Calculated properties

With r2SCAN+SOC, we obtain for a neutral Ti(i) center in Ti5Mo3N4 (titanium molybdenum nitride) (No. 25) (24-atom cell) a density of electronic states g(E) within roughly 0.4 eV on either side of the Fermi level of 0.574 states/eV per atom.
Calculations on a neutral V(Sn) center (13-fold site) in Ag-Sn compound AgSn5 (No. 69) (24-atom cell) with r²SCAN (remark: doubtful: it relaxed to a cell whose proportions differ from the given one's by over 8%) yield a density of electronic states g(E) within roughly 0.4 eV on either side of the Fermi level of 0.426 states/eV per atom.
Calculations on a neutral V(Se) center (next to 1 Ca and 5 La) in CaLa3Se4 (calcium lanthanum selenide) (No. 65) (32-atom cell) with optPBE-vdW yield a density of electronic states g(E) within roughly 0.4 eV on either side of the Fermi level of 0.607 states/eV per atom.
Calculations on Zn substituting for In (next to 2 In and 10 Ir) in Ir5In3 (Cmmm) (8.33% Zn) with r²SCAN yield a density of electronic states g(E) within roughly 0.4 eV on either side of the Fermi level of 0.842 states/eV per atom.